Calculated properties

compound, system, theory, remark, principal ¹³C hyperfine value (smallest in size) [MHz], principal ¹³C hyperfine value (middle in size) [MHz], principal ¹³C hyperfine value (largest in size) [MHz], core-polarization part of the isotropic ¹³C hyperfine coupling [MHz]
4H-carborundum, "oxygen–oxygen complex (Oᵢ–Oᵢ), 4H polytype, charge +1, spin 1/2, about Cs symmetry, nucleus: C with 4 Si at 1.86 to 1.93 Å, 2.93 Å from the atom with the most spin", HSE06, this charge is never the stable one, 10.6, 10.8, 18.2, -1.80